Compound; Method; Result
CCHCO adsorbed on the Ru(10-15) surface; rev-vdW-DF2; "minimum bond length from adsorbed-species carbon to surface ruthenium 2.01 Å; minimum bond length from adsorbed-species oxygen to surface ruthenium 2.18 Å; intra-adsorbate C–C bond length 1.44 Å; C–H bond length in the adsorbate 1.10 Å; C–O bond length in the adsorbate 1.34 Å"
CO adsorbed on Ru/Si-terminated CsCl-type RuSi(110); rev-vdW-DF2; "minimum bond length from adsorbed-species carbon to surface ruthenium 1.89 Å; C–O bond length in the adsorbate 1.16 Å"